{"compound": "Ni2Sc3Mg", "space_group": "P4/mmm", "system": "(110) surface plane, 8.9 Å thin film", "method": "SevenNet-l3i5 (machine-learned potential)", "surface energy [J/m2]": 0.79}
{"compound": "Au5Cu3", "space_group": "Cmmm", "system": "neutral Au vacancy (site 2 of 3), 32-atom cell, Au-rich", "method": "rev-vdW-DF2", "remark": "doubtful: it includes the strain energy of another functional's geometry", "formation energy E_f [eV]": 0.96}
{"compound": "ZnSc2Mg", "space_group": "P4mm", "system": "aluminum at the zinc position, substituted fraction x = 1/8", "method": "PET-MAD-S 1.6 (machine-learned potential)", "substitution energy E_sub [eV]": 0.06}
{"compound": "PtSe", "space_group": "P6_3/mmc", "method": "PET-MAD-S 1.6 (machine-learned potential)", "atomic volume [Å³ per atom]": 18.8}
{"compound": "BaAu2SiSe4", "space_group": "I222", "method": "DFT-r2SCAN", "formation energy [eV/atom]": -0.87}
{"compound": "Zn5Au2Co", "space_group": "I4/mmm", "system": "(100) surface plane, 3.9 Å thin film", "method": "DFT (LDA)", "DOS near EF (about ±0.2 eV) [states/eV per atom]": 0.393}
{"compound": "Al4Ga2Ba", "space_group": "Cmmm", "system": "(110) surface plane, 8.6 Å thin film", "method": "DFT-HSE06", "calculated band gap [eV]": 0.00}
{"compound": "ZnTe", "space_group": "P6_422", "system": "tin at the zinc position, substituted fraction x = 1/12", "method": "MS1", "remark": "doubtful: it includes the strain energy of another functional's geometry", "substitution energy E_sub [eV]": 0.97}
{"compound": "Cs4AuHCl2", "space_group": "P2/m", "system": "I substituting for Cl (site 1 of 2), 1 in 8", "method": "DFT-HSE06", "calculated width of the largest electronic gap close to EF [eV]": 3.272, "calculated energy gap between occupied and unoccupied states [eV]": 3.272}
{"compound": "In4NiPt2", "space_group": "R-3m", "method": "PET-OMat-S (machine-learned potential)", "remark": "without LO-TO splitting", "highest optical phonon frequency at Γ [cm⁻¹]": 211}
{"compound": "CaBiO3", "space_group": "R-3", "method": "PBEsol+D3", "isotropic shear modulus μ (Hill approximation) [GPa]": 51.80, "aggregate Young's modulus Y (VRH) [GPa]": 134.9, "C11 [GPa]": 205.1, "C12 [GPa]": 98.75, "C13 [GPa]": 74.14, "C33 [GPa]": 144.2}
{"compound": "TaTi2Si2", "space_group": "P4/mbm", "system": "(101) surface plane, 9.0 Å thin film", "method": "AM05", "work function Φ [eV]": 3.52}
{"compound": "Zn5SSe3Te", "space_group": "R3m", "system": "chlorine at the sulfur position, substituted fraction x = 1/4", "method": "DFT-HSE06", "calculated width of the largest electronic gap close to EF [eV]": 1.216, "calculated energy gap between occupied and unoccupied states [eV]": 0.000}
{"compound": "AlB3As4", "space_group": "R3m", "system": "(11-20) surface plane, 3.5 Å thin film", "method": "DFT-r2SCAN", "surface energy [J/m2]": 0.68}
{"compound": "Ni5Co3Ru2", "space_group": "P3m1", "system": "platinum at the nickel position (site 4 of 5), 20% Pt-doped", "method": "DFT-PBEsol", "DOS near EF (about ±0.4 eV) [states/eV per atom]": 1.269, "near-EF spin polarization [%]": -36.69, "M_tot per cell [μB]": 7.069, "maximum local spin moment [μB]": 1.823}
{"compound": "TiMg6O8", "space_group": "Fm-3m", "method": "DFT-HSE06", "formation energy [eV/atom]": -2.87}
{"compound": "SnIrMnTi", "space_group": "F-43m", "system": "(110) surface plane, 8.7 Å thin film", "method": "DFT-r2SCAN", "remark": "doubtful", "surface energy [J/m2]": 0.98}
{"compound": "ZrTiCu", "system": "(110) film, about 9 Å thick, with Au for the outermost Cu", "method": "DFT-HSE06", "magnetization M [μ_B/atom]": 0.40}
{"compound": "SnMnTl2Cl6", "space_group": "R-3", "system": "(11-20) surface plane, 14.8 Å thin film", "method": "DFT-r2SCAN", "remark": "not the ground state", "magnetization M [μ_B/atom]": 0.50}
{"compound": "Zr3HfN2", "space_group": "Amm2", "system": "(010) surface plane, 11.4 Å thin film", "method": "DFT-PBEsol", "surface energy [J/m2]": 2.29}
{"compound": "HgGeO3", "space_group": "R-3c", "method": "DFT-r2SCAN", "median photon energy of the optical transitions [eV]": 7.723}
{"compound": "ZnN6", "space_group": "P1", "system": "neutral interstitial chlorine atom, in the zinc-rich limit, using a cell of 28 atoms", "method": "r2SCAN+D3(BJ)-ATM", "remark": "doubtful: it includes the strain energy of another functional's geometry", "formation energy E_f [eV]": 0.68}
{"compound": "CrSc2C2", "space_group": "C2/m", "method": "DFT (LDA)", "DOS near EF (about ±0.2 eV) [states/eV per atom]": 0.650}
{"compound": "Ti2Pt", "system": "(100) film, about 8 Å thick, with Ag for the outermost Pt", "method": "HISS", "DOS near EF (about ±0.2 eV) [states/eV per atom]": 0.755}